DFT results

Crystal  Space group  Theory  Lightness (L*)  Color coordinate a*  b*  Metric chroma C*ab
Al12La2Ni7  P-6  r²SCAN  77  1  -3  3